formula	space group	case	theory	remark	result
K3H2F	I4/mmm	neutral H vacancy (V_H), 30-atom supercell	mBEEF	-	net spin moment of the cell 1.001 μB; largest spin moment on one atom 0.010 μB
NbCaB4	P6/mmm	-	SOGGA	doubtful: it includes the strain energy of another functional's geometry	formation energy -0.60 eV per atom